Simulation summary

compound; space group; case; theory; remark; result
ruthenium; P6_3/mmc; freestanding NW (wire axis ∥ [2-1-10], D = 0.94 nm), 14 atoms/cell, 300 K, I ∥ wire axis; PBEsol on rescaled r2SCAN geometries; "not checked against measurements; functionals differ widely on its moments; its moments gain little, and may vanish with more k-points"; "ballistic conductance 16.2 G₀; conductance per unit cross-section in the ballistic limit 1.81 ×10¹⁵ S/m²; bulk-normalized ballistic conductance per area 1.23; ratio of electrical conductivity to that of the bulk for a common constant relaxation time 0.712"
gas-phase dissociative ionization e⁻ + ZnCpMe → ZnMe + Cp⁺ + 2 e⁻; -; -; B2GP-PLYP-D3(BJ)//ωB97X-D3(BJ); not checked against measurements; 0 K thermochemical threshold energy 11.28 eV
Hf(OEt)4 adsorbed on Si(100)-(2×1), with one Cl on each dimer atom; -; coverage 0.42 per nm², reacted: HfC8H20O4Cl2 (with Cl2 from the surface, on Si); RPBE-D3//r2SCAN+rVV10; "not checked against measurements; counts from the monomer, though the vapour can be largely dimers; other products may be lower"; adsorption energy of the reacted state relative to the gas-phase molecule (negative if exothermic) -0.66 eV
wurtzite Al0.83Sc0.17N with 12.5% Lu on the cation sublattice; -; 0 GPa, Al34Sc8Lu6N48 quasirandom supercell, single configuration; GGA-PBEsol; -; "static dielectric constant perpendicular to c at fixed strain 9.73; ε33^S (static) 13.19"
fluorinated monoclinic HfO2(-111) surface (18.3 F/nm²); -; O atom (bonded to C, and to Hf of the surface) of intact adsorbed HCOOH, at a coverage of 0.76/nm²; r2SCAN ΔSCF on r2SCAN+rVV10 geometries; "its lab check passed, but had no case like this; the surface is metastable, as it has a lower form; a bond of the surface opens"; "O 1s binding energy (referenced to the vacuum level of the adsorbate-free surface, calibrated to one measured line) 539.73 eV; O 1s relative binding energy (substrate line set to zero) 1.90 eV; ΔBE_initial(O 1s) vs. substrate peak 0.47 eV; O 1s XPS shift due to final-state effects, measured from the substrate's own peak 1.43 eV"
second intermediate in the aqueous cleavage of the Si-O bond of Si(OH)2(O⁻)-OSiH3 (a cluster model of SiO2 in an alkali) by HF with H3O⁺; -; "3 further explicit waters, etchant at 1 mol/L, its parts already together, associative path; at this point: adduct"; ωB97M-V/SMD//B3LYP-D4; -; "Wiberg bond index (WBI) for the Si-O bond to the departing group 0.39; IAO partial charge of the central Si 1.93 e; IAO atomic charge on the departing O atom -0.87 e; bond order (Wiberg) of the new Si–F linkage 0.52"
CdTe; F-43m; in shear on (111) along [11-2], other stresses relaxed; r²SCAN; -; "volumetric strain at a shear strain of 1.4% 0.0 %; volumetric strain at a shear strain of 3.5% 0.0 %; volumetric strain at a shear strain of 7% -0.2 %; volumetric strain at a shear strain of 10.5% -0.4 %; volumetric strain at a shear strain of 14% -0.7 %; volumetric strain at a shear strain of 17.5% -1.1 %"
clean TiN(100) slab; -; "surface N atom (bonded to 5 Ti, and to Hf of the adsorbate; 0.1 Å above the adsorbate-free surface's top heavy atom) beside intact adsorbed Hf(NMe2)4, at a coverage of 0.86/nm²"; r2SCAN on r2SCAN+rVV10 geometries; -; "Bader charge on N in the ground state -1.86 e; net Bader charge of the core-ionized nitrogen atom, core-hole charge included -1.54 e"
underdense amorphous InGaZnO4 of density 5.53 g/cm³; -; "O atom (bonded to 1 In and 3 Zn; 2.94 Å from the defect) at an O vacancy holding two H (charge 0; as two H on metals; the missing O was bonded to 1 In, 1 Ga and 1 Zn; nearest metals Zn at 2.6 Å, In at 2.6 Å, Ga at 2.7 Å, Zn at 2.9 Å and Zn at 3.2 Å)"; HSE06 on r2SCAN geometries; "such values missed their lab check; a learned potential made the glass; the sign means little, as η is near 1"; NQCC C_Q for ¹⁷O 2.91 MHz
SnAuCa; Imm2; r2SCAN-relaxed structure, a < b < c; LAK; -; mean Fermi velocity vF 6.33 ×10⁵ m/s
gaseous GeCl4(NH3); -; name: amminetetrachlorogermanium; ωB97M-V//ωB97X-D3(BJ); DFT may falsely share the charge between the ion's pieces; cation relaxation energy, E(relaxed) − E(at neutral geometry), for a cation in loosely bound fragments -1.23 eV
Cl_Ti at the (131) twin boundary in C54 TiSi2; -; 1 solute atom per 0.73 nm², axes chosen with a < b < c; r²SCAN; "not checked against measurements; a lower, rearranged form isn't counted"; "Rice-Wang ΔW_sep per solute, no solute migration to a better surface site after cleavage (< 0 embrittling) -4.17 eV; ΔW_sep per unit area, no solute redistribution after cleavage -0.91 J/m²; solute segregation energy to the free surface of TiSi2, substitutional bulk reference, no migration to another surface site after cleavage (negative favours segregation) -5.40 eV"
gaseous Sn(O2CH); -; name: (formato)tin; CCSD(T)//ωB97X-D3(BJ); not checked against measurements; "IE_v 7.00 eV; adiabatic ionization energy (AIE) 6.88 eV; VEA 0.57 eV; adiabatic electron affinity including structural rearrangement of the anion 0.98 eV; vertical photodetachment energy of the anion in its rearranged form 1.55 eV"
TiSi(210) surface reaction CH2N* → HCN* + H* (Si-terminated slab, cell edges b < c < a); -; -; RPBE//rev-vdW-DF2; not checked against measurements; reaction energy E_rxn, non-interacting separate adsorbates 0.67 eV
amorphous SiO2 with a surface OH density of 4.1 nm⁻²; -; reaction O-H* + SiHCl3 → O-SiCl3* + H2 (first ligand exchange), periodic cell with a 1.45 nm² cross section; HSE06-D3(BJ)//r2SCAN+rVV10; one patch of a glass that a learned potential made; E_LUMO − E_vac of the slab after reaction, with any gaseous byproduct removed -1.75 eV
bare rutile TiO2(110); -; ordered monolayer of the phosphonic acid C8H19O3P (R-PO(OH)2 → RPO3H* + H*, R = octyl, H* on a surface anion), coverage 5.23 molecules nm⁻², 2 per surface cell; rev-vdW-DF2; "this kind of calculation missed its lab check; sensitive to the slab's thickness; such changes were mostly too negative; not every molecule is bonded to the surface; protons moved, so the layer isn't quite the equation's product"; work function change upon coating (vacuum level shift, no band bending) -1.15 eV
the gas-phase dissociation MoCl3Br2 → MoCl2Br2 + Cl; -; -; CCSD(T)//ωB97X-D3(BJ); "not checked against measurements; some of this molecule's thresholds have a large triples correction"; bond strength (BDE, 0 K) 1.86 eV
amorphous Si3N4 with 4.3 NH2 and 4.3 NH per 100 Å² of surface; -; "reaction N-H* + Ru(tmm)(CO)3 → N-Ru(CO)3(tmm·H)* (Ru(tmm)(CO)3 = tricarbonyl(trimethylenemethane)ruthenium) at a full inhibitor layer of benzenethiol (bound by PhSH + NH2* → C6H5S* + NH3; 3.4 per nm²), less one molecule per cell,, lateral cell area: 1.16 nm²"; rev-vdW-DF2//r2SCAN+rVV10; "not checked against measurements; its edge-sharing tetrahedra may be unusually reactive; one patch of a glass that a learned potential made; the slab has a lower form"; "TS energy relative to separated reactants 1.02 eV; ETS − EIS, with the adsorbed state as initial state (IS) 1.48 eV; change in transition-state energy due to the inhibitor (inhibited − uninhibited, most favorable site on each) 0.63 eV; reaction energy from the separated reactants to the adsorbed products 0.32 eV"
CoSi2(111) without adsorbates, its outer trilayer consisting of one Co plane between two Si planes; -; "Cl atom (bonded to B, and to Si of the surface; one of 3 alike) of intact adsorbed BCl3, at a coverage of 0.91/nm²"; RPBE ΔSCF on r2SCAN+rVV10 geometries; "its lab check passed, but had no case like this; at best metastable, as a reacted form is lower"; Cl 2p3/2 core-level binding energy (CLBE, Fermi-level reference, aligned to one measured peak) 199.38 eV
gaseous ReOF3⁺; -; cation of: trifluorooxorhenium; ωB97M-V//ωB97X-D3(BJ); -; ground-state spin multiplicity (2S + 1) 2
surface dissociation step CH3NCH2* + * → CH3NCH* + H* on Al/Rh-terminated RhAl(110); -; -; r2SCAN+rVV10//rev-vdW-DF2; the same calculation in rev-vdW-DF2 missed its lab check; "activation energy (Ea) relative to the adsorbed reactant state 0.15 eV; TS energy vs. gas-phase reactant -1.32 eV"
first transition state in the aqueous cleavage of the Sn-O bond of Sn(OH)3-OSi(OH)3 (a cluster model of a silicate of Sn) by HF; -; "3 further explicit waters, etchant at 1 mol/L, a path on which the metal first binds the new group; at this point: Sn-F forms and 2 H transfers"; B3LYP-D4/C-PCM; -; "Sn(central)–O(leaving) bond length 2.048 Å; magnitude of the imaginary vibrational frequency 61 cm⁻¹; forming Sn–F bond distance 2.857 Å; bond angle between the attacking and departing groups 86 degrees"
Mo monomer on Cu(100) with a quarter of the first-layer atoms replaced by In; -; -; r2SCAN+rVV10; "the adatom is metastable, as it's lower once it enters or rearranges the surface; the adatom is partly embedded, or the surface buckles under it; functionals disagree on its spin; the added element's arrangement is assumed"; exchange-reaction energy with a surface atom -0.515 eV
gas-phase dissociative ionization e⁻ + Ti(OMe)3(SMe) → Ti(OMe)3 + SMe⁺ + 2 e⁻; -; -; B2GP-PLYP-D3(BJ)//ωB97X-D3(BJ); not checked against measurements; 0 K thermochemical threshold energy 12.16 eV
Mo(CH3NCH2)(N(CH3)2)3 adsorbed on Mo(110) precovered with 24.0 B per nm²; -; 1.75 nm² cell; rev-vdW-DF2; the search may have missed a lower arrangement of the layer; "Bader charge on the adsorbate (net) -0.67 e; ΔΦ (after minus before adsorption) -1.40 eV; highest unscaled harmonic adsorbate frequency ω_max 3080 cm⁻¹"
an extra Mo atom in amorphous Ta2O5; -; charge 0, mean over cells; r²SCAN; a learned potential made the glass; "atoms-in-molecules charge of Mo in the pre-migration state 1.24 e; total magnetic moment in the initial state of migration 0.7 Bohr magnetons; shortest interatomic distance to Mo in the initial state of migration 2.10 Å; distortion energy of the amorphous matrix in the initial state of migration 2.09 eV"
reaction Al(CH3CH(CH3)O)(N(CH3)2)2* → Al(CH3CH(CH3)O)(N(CH3)2)* + N(CH3)2* on Al-terminated γ-TiAl(110); -; -; rev-vdW-DF2; -; "transition-state Al–N bond length for the bond being broken 3.38 Å; abs(ν_imag) at the TS, rigid slab 46 cm⁻¹; Q_ads^TS (Bader, net) -1.73 e; ZPE correction to the forward barrier -0.07 eV"
Ca2MgPt2; Immm; (011) top surface, current in that plane and perpendicular to [100], single crystal with fully diffuse surfaces; r2SCAN + a Boltzmann size-effect model; "not checked against measurements; its bulk resistivity comes from a calculation that missed its lab check"; "thin-film resistivity at 295 K and 5 nm thickness 31.9 μΩ cm; thin-film resistivity at 295 K and 10 nm thickness 22.1 μΩ cm; thin-film resistivity at 295 K and 20 nm thickness 16.7 μΩ cm"
Rh(PF3)⁻ + H dissociation channel of electron attachment to an isolated RhH(PF3) molecule; -; -; r2SCAN-D4//ωB97X-D3(BJ); not checked against measurements; 0 K thermochemical threshold energy 1.40 eV
alpha-Al2O3; R-3c; interstitial Ar; r2SCAN with HSE06 band edges; "the carriers may be the host's own; a lower state may be missing; the guest may have taken a host atom's site"; "0–0 transition energy for electron capture starting from charge state +2 5.48 eV; relaxation energy for electron capture in charge state +2 5.68 eV"
zinc oxide; -; hafnium at the zinc position (HfZn), defect charge of +2; r²SCAN; -; "minimum principal value of the onsite force-constant tensor Φii of the hafnium atom 28.0 eV/Å²; on-site force constant of Hf along the intermediate principal axis 34.3 eV/Å²; Hf self-force constant along the stiffest principal axis 34.3 eV/Å²"
breakdown of CNC(CH3)(O)NC already adsorbed on nickel (111) into CH3C(O)NC* and CN*; -; -; rev-vdW-DF2; not checked against measurements; reaction energy E_rxn, non-interacting separate adsorbates -0.75 eV